Crystal, Space group, System, Theory, Remark, γ_surf [J m⁻²]
ordered Mg0.5Hg0.5Te(11-26) surface, No. 166, -, r2SCAN+rVV10, perhaps lowered by a distortion, 0.28
marcasite-type OsAs2(110) surface, -, -, r2SCAN+rVV10, -, 1.93
Ca4AlSi3, Imm2, (001) surface, r²SCAN, -, 0.51
Zr3Ru4Bi(110) surface, No. 229, -, r2SCAN+rVV10, -, 1.75
Li3Mg2Zn2NbS8, P-4, (113) surface, r²SCAN, perhaps lowered by a distortion, 0.54
YAgTe2, P-421m, (102) surface, r²SCAN, -, 0.43
Y3Ni13Ru2, Cmmm, (110) surface, r²SCAN, -, 2.05
wurtzite-stannite Cu2CdGeS4, Pmn21, (010) surface, r²SCAN, -, 0.24
LaPrNi8Ru2(111) surface, No. 21, -, r²SCAN, -, 1.89
KPtGa6, P4/nmm, (102) surface, r²SCAN, -, 0.76
Ca2CdO3, Fddd, (102) surface, r²SCAN, -, 0.96
Bi12RhTa2ReO28(011) surface, No. 1, -, r²SCAN, may be polar, 0.61
Ge4Se3S, P-1, (1-12) surface, r2SCAN+rVV10, -, 0.33
Na2MgSiSe4, C2, (110) surface, r²SCAN, perhaps lowered by a distortion, 0.49
Zr3WRe5(10-14) surface, No. 148, -, r²SCAN, -, 3.08
MnVW4Se12(11-25) surface, No. 174, -, r2SCAN+rVV10, may be polar, 0.90